{"compound": "Mn7C3", "space_group": "Pnma", "method": "r2SCAN", "avg. Bader vol. (Mn) [Å^3]": 10.2, "avg. Bader vol. (C) [Å^3]": 10.3}
{"compound": "barium tetrafluorobromate", "space_group": "I-4, No. 82", "method": "r2SCAN", "avg. Bader vol. (Ba) [Å^3]": 23.8, "avg. Bader vol. (Br) [Å^3]": 18.8, "avg. Bader vol. (F) [Å^3]": 15.3}
{"compound": "Na3Ca2TaO6", "space_group": "Fddd, No. 70", "method": "r2SCAN", "avg. Bader vol. (Na) [Å^3]": 8.3, "avg. Bader vol. (Ca) [Å^3]": 11.4, "avg. Bader vol. (Ta) [Å^3]": 9.2, "avg. Bader vol. (O) [Å^3]": 15.9}
{"compound": "CuZnPu2O8", "space_group": "Cmmm, No. 65", "method": "r2SCAN+U", "avg. Bader vol. (Cu) [Å^3]": 9.3, "avg. Bader vol. (Zn) [Å^3]": 9.2, "avg. Bader vol. (Pu) [Å^3]": 14.1, "avg. Bader vol. (O) [Å^3]": 12.5}
{"compound": "LaPt2Al3", "space_group": "C2/m, No. 12", "method": "r2SCAN", "avg. Bader vol. (La) [Å^3]": 21.3, "avg. Bader vol. (Pt) [Å^3]": 33.5, "avg. Bader vol. (Al) [Å^3]": 8.4}
{"compound": "BaSn2O3", "space_group": "Imma", "method": "r2SCAN", "avg. Bader vol. (Ba) [Å^3]": 26.2, "avg. Bader vol. (Sn) [Å^3]": 27.1, "avg. Bader vol. (O) [Å^3]": 16.2}
{"compound": "Ca3AgAl3Sn2", "space_group": "P-62m, No. 189", "method": "r2SCAN", "avg. Bader vol. (Ca) [Å^3]": 14.4, "avg. Bader vol. (Ag) [Å^3]": 30.2, "avg. Bader vol. (Al) [Å^3]": 19.3, "avg. Bader vol. (Sn) [Å^3]": 39.5}
{"compound": "LiPbF3", "space_group": "R3c, No. 161", "method": "r2SCAN", "avg. Bader vol. (Li) [Å^3]": 2.7, "avg. Bader vol. (Pb) [Å^3]": 19.9, "avg. Bader vol. (F) [Å^3]": 12.9}